crystal, case, method, H–N bond length at the defect [angstrom], "H···A distance (A = nearest acceptor faced by the defect H, here N) [angstrom]", mean N–N distance (defect N to 2 neighbours) [angstrom]
hexagonal boron nitride, "H_{i}–N_{B} complex, defect charge 0, Cs point symmetry, lattice constants taken from experiment", hybrid DFT (HSE06), 1.002, 1.99, 1.403